Computed values

compound & symmetry & theory & remark & energy of mixing ΔE_mix (reference states: TaNi2Al3 and TaNi2Ge3, both in space group P4/mmm) [meV/atom] \\
\hline
tetragonal Ta2Ni4AlGe5 & I4/mmm & HSE06 & doubtful: the cell and its end members may not have kept one structure & -33.73 \\